Simulation summary

| crystal | functional | volume [Å^3/atom] |
|---|---|---|
| LiSrAlF6 (LiSAF) | r2SCAN+D4 | 12.6 |